Calculated properties

With r²SCAN+D3(BJ)-ATM, we obtain for RbHS [P21/m] (-0.75% biaxial strain in the (010) plane) a static dielectric constant of 6.
Calculations on H4SnP2F2 [C2/m, #12] with LDA yield a volume of 13 Å³ per atom.
With SevenNet-l3i5 (machine-learned potential), we obtain for InLuZn [P-62m, #189] a bulk modulus of 66 GPa.
Calculations on HfTiSb [P4/nmm, #129] with LDA yield a formation energy of -0.6 eV per atom.